RuAsS in P2₁
functional: PBEsol+DMFT
largest paramagnetic-state d-shell local moment at long times: 0.000 μB
max. instantaneous d moment: 1.413 μB

PbSi₅ in Fmm2, uniaxial [100] strain of -1%
functional: SevenNet-0 (machine-learned potential)
E_strain: 0.502 meV atom⁻¹
uniaxial stress (tension positive): -0.628 GPa